r²SCAN+SOC predicts that the potassium silver titanium sulfide K2Ag2TiS4 in C222, #21 has a SOC-corrected r2SCAN band gap of 1.79 eV.

r2SCAN predicts that the sodium lead neptunium sulfide Na3Pb2NpS6 in C2/m, #12 has a me* (DOS) of 5.6 m₀, an effective density of states in the conduction band at 300 K of 3.3e+20 cm⁻³, a splitting between the lowest CB and the next like-spin CB of 0.03 eV, an effective hole mass of 1.7 m₀, an effective hole mass for density of states calculations of 3.1 m₀ and an effective density of states in the valence band at 300 K of 1.4e+20 cm⁻³.